Calculated properties

GdRhBi [P-62m, No. 189]
functional: r2SCAN
net magnetic moment: 2.41 μB/atom

LaMgSi [P4/nmm, No. 129]
functional: r2SCAN
net magnetic moment: 0.27 μB/atom